Simulation summary

1. monoclinic In₂HfS₃ in P2₁/m: r²SCAN+rVV10 second-order elastic constant C11 40.0 GPa, second-order elastic constant C12 8.8 GPa, second-order elastic constant C13 21.2 GPa, second-order elastic constant C22 90.4 GPa, second-order elastic constant C23 14.4 GPa, second-order elastic constant C33 42.5 GPa
2. tetragonal NbGaSb in P4/nmm: r2SCAN meta-GGA second-order elastic constant C11 202 GPa, second-order elastic constant C12 99.6 GPa, second-order elastic constant C13 74.4 GPa, second-order elastic constant C33 229 GPa, second-order elastic constant C44 92.6 GPa, second-order elastic constant C66 128 GPa
3. tetragonal Cu₂FeSiS₄ in I4̄2m: r2SCAN meta-GGA second-order elastic constant C11 116 GPa, second-order elastic constant C12 78.9 GPa, second-order elastic constant C13 69.6 GPa, second-order elastic constant C33 114 GPa, second-order elastic constant C44 47.2 GPa, second-order elastic constant C66 53.0 GPa
4. vacancy-ordered double perovskite cesium hexachlorotellurate(IV): r²SCAN+rVV10 second-order elastic constant C11 24.3 GPa, second-order elastic constant C12 11.5 GPa, second-order elastic constant C44 11.0 GPa
5. tetragonal NaAlTe₂ in I4/mcm: r²SCAN+rVV10 second-order elastic constant C11 29.6 GPa, second-order elastic constant C12 30.1 GPa, second-order elastic constant C13 11.1 GPa, second-order elastic constant C33 84.0 GPa, second-order elastic constant C44 14.5 GPa, second-order elastic constant C66 15.7 GPa
6. monoclinic Sr₃Ag₂Zn₂ in C2/m: r2SCAN meta-GGA second-order elastic constant C11 47.7 GPa, second-order elastic constant C12 25.5 GPa, second-order elastic constant C13 22.8 GPa, second-order elastic constant C22 46.2 GPa, second-order elastic constant C23 27.9 GPa, second-order elastic constant C33 46.1 GPa
7. orthorhombic CaLaRhAu in Amm2: r2SCAN meta-GGA second-order elastic constant C11 104 GPa, second-order elastic constant C12 59.6 GPa, second-order elastic constant C13 55.9 GPa, second-order elastic constant C22 99.0 GPa, second-order elastic constant C23 39.0 GPa, second-order elastic constant C33 99.1 GPa
8. orthorhombic Pd₄PtSn in Cmmm: r2SCAN meta-GGA second-order elastic constant C44 83.2 GPa, second-order elastic constant C55 49.4 GPa, second-order elastic constant C66 78.1 GPa
9. tetragonal ZrCuAl₅ in P4/mmm: r2SCAN meta-GGA second-order elastic constant C11 168 GPa, second-order elastic constant C12 36.0 GPa, second-order elastic constant C13 94.7 GPa, second-order elastic constant C33 159 GPa, second-order elastic constant C44 55.5 GPa, second-order elastic constant C66 63.0 GPa
10. tetragonal W₅MoAl₂ in P4̄m2: r2SCAN meta-GGA second-order elastic constant C11 530 GPa, second-order elastic constant C12 125 GPa, second-order elastic constant C13 134 GPa, second-order elastic constant C33 513 GPa, second-order elastic constant C44 127 GPa, second-order elastic constant C66 123 GPa
11. monoclinic BaSb₂P in C2/m: r²SCAN+rVV10 second-order elastic constant C44 21.6 GPa, second-order elastic constant C55 24.3 GPa, second-order elastic constant C66 22.6 GPa, second-order elastic constant C15 -5.0 GPa, second-order elastic constant C25 -9.3 GPa, second-order elastic constant C35 10.9 GPa
12. monoclinic La₆InSb₂Te₃ in C2/m: r²SCAN+rVV10 second-order elastic constant C11 127 GPa, second-order elastic constant C12 16.8 GPa, second-order elastic constant C13 19.8 GPa, second-order elastic constant C22 88.7 GPa, second-order elastic constant C23 60.1 GPa, second-order elastic constant C33 89.0 GPa